First-principles data

Y-doped wurtzite Al0.75Sc0.25N with Y on 8.33% of cation sites, (0001) film, equibiaxial strain +3%, one SQS realization, cell contents Al32Sc12Y4N48 by DFT (LDA) (remark: not checked against measurements) => stiffened longitudinal acoustic velocity along c 8.03 km/s
methylated amorphous SiO2 (a model of SiOCH), with 2.8 Si-CH3 and 1.4 OH per nm², dicarbonyl(methylcyclopentadienyl)(nitrosyl)molybdenum adsorbed, 1.45 nm² cell, gas at 10 Pa by transition-state theory on HSE06-D3(BJ)//r2SCAN+rVV10 (remark: not checked against measurements; one patch of a glass that a learned potential made; the slab may have a lower form) => log10 of the equilibrium fractional coverage by the intact molecule at 250 °C, ignoring reactions -6.6
clean Ru(0001) surface, reaction CH3S* → CH3* + S* at a full inhibitor layer of methanethiol (bound by MeSH → CH3S* + ½ H2; 6.3 per nm²), surface cell area 1.57 nm² by rev-vdW-DF2//r2SCAN+rVV10 (remark: r2SCAN+rVV10 missed its lab check on layers' densities and losses; the products may lie far above their lowest places) => ΔE_rxn to the adsorbed products -0.02 eV
amorphous In-Ga-Zn oxide (In:Ga:Zn = 3:1:1), O atom (bonded to 2 In and 1 Zn; 3.27 Å from the defect) at an O vacancy holding one H (charge +1; as H on metal; the missing O was bonded to 2 In and 1 Zn; nearest metals In at 1.9 Å, In at 2.2 Å, Zn at 3.0 Å, Ga at 3.2 Å and In at 3.7 Å) by DFT (r2SCAN) (remark: such values missed their lab check; a learned potential made the glass; includes a lasting rearrangement of the glass) => ¹⁷O quadrupolar coupling constant C_Q 5.05 MHz, quadrupolar asymmetry parameter ηQ 0.49
gaseous AlH(NH3), name: amminehydridoaluminium by ωB97X-D3(BJ) => zero point energy (ZPE) 1.171 eV, lowest harmonic vibrational frequency 161 cm-1, maximum harmonic wavenumber ν̃_max 3623 cm-1
low-density a-InGaZnO4 model with ρ = 5.24 g·cm⁻³, O atom (bonded to 2 In and 1 Ga at 1.80 to 2.20 Å), sample 7, generated by quenching, no defect introduced by LAK on r2SCAN geometries (remark: such values missed their lab check; a learned potential made the glass) => ¹⁷O quadrupolar coupling constant C_Q 4.29 MHz
trigonal tantalum heminitride [P-31m, trigonal], vacancy-assisted Cu migration, replacing tantalum, with a tantalum-site vacancy as its partner by PBEsol on r2SCAN geometries (remark: not checked against measurements; activation energies built on it missed their lab check) => migration barrier within the (001) plane 3.28 eV, upper bound on the migration barrier for three-dimensional diffusion 3.40 eV, maximum saddle-point energy of the dopant-moving jumps, with the lowest dopant–vacancy pair as zero 3.23 eV
a-InGaO (In:Ga = 3:1), Ga atom (bonded to 5 O; 3.42 Å from the defect) at interstitial H (charge -1; as H on metal; nearest metals Ga at 1.5 Å, In at 2.3 Å, In at 2.5 Å, In at 3.3 Å and Ga at 3.4 Å) by LAK on r2SCAN geometries (remark: such values missed their lab check; a learned potential made the glass; usually not the lowest form at this charge; includes a lasting rearrangement of the glass) => ⁷¹Ga quadrupole coupling C_Q (eQV_zz/h) 15.0 MHz